* CsAg2VSeS3 in Ama2: r2SCAN+rVV10 formation energy -0.80 eV per atom
* MnScHf3N5 in R3m: DFT-r2SCAN (remark: the magnetic order is undecided) net magnetic moment 0.00 μB per atom